decomposition of adsorbed CH2NH2 to adsorbed CH2 and adsorbed NH2 on the Mo(110) surface; harmonic transition-state theory on r2SCAN+rVV10//rev-vdW-DF2 (remark: the same calculation in rev-vdW-DF2 missed its lab check on barriers); log10 of the forward rate constant in s⁻¹ at 200 °C 5.1; log10 of the forward rate constant in s⁻¹ at 300 °C 6.5; log10 of the forward rate constant in s⁻¹ at 400 °C 7.6; log10 of the site-normalized backward rate constant in s⁻¹ at unit coverages, 300 °C -4.3
surface reaction SiClN(C(CH3)(NCH(CH3)2))(CH(CH3)2)(ads) → iPr-amd(ads) + SiCl(ads) on the Co/Si termination of CoSi2(110), iPr-amd: N,N'-diisopropylacetamidinate; harmonic transition-state theory on RPBE//rev-vdW-DF2 (remark: no saddle, as the path falls straight to the products); log10 of the forward rate constant in s⁻¹ at 200 °C 9.6; log10 of the forward rate constant in s⁻¹ at 300 °C 10.1; log10 of the forward rate constant in s⁻¹ at 400 °C 10.5; log10 of the site-normalized backward rate constant in s⁻¹ at unit coverages, 300 °C 0.4
surface reaction CH2C(O)CHC(CH2)O_ads → CH2C(O)CHC(CH)O_ads + H_ads on single-crystal Ru(0001); harmonic transition-state theory on r2SCAN+rVV10//rev-vdW-DF2 (remark: the same calculation in rev-vdW-DF2 missed its lab check on barriers); log10 of the forward rate constant in s⁻¹ at 200 °C 4.4; log10 of the forward rate constant in s⁻¹ at 300 °C 6.0; log10 of the forward rate constant in s⁻¹ at 400 °C 7.1; log10 of the site-normalized backward rate constant in s⁻¹ at unit coverages, 300 °C 8.1
dissociation of adsorbed SiClCH2CHCH2 into adsorbed SiCH2CHCH2 and Cl on the Ni/Si-terminated NiSi(111) surface; harmonic transition-state theory on r2SCAN+rVV10//rev-vdW-DF2 (remark: the same calculation in rev-vdW-DF2 missed its lab check on barriers; the surface itself rearranges); log10 of the forward rate constant in s⁻¹ at 200 °C 10.2; log10 of the forward rate constant in s⁻¹ at 300 °C 10.6; log10 of the forward rate constant in s⁻¹ at 400 °C 10.9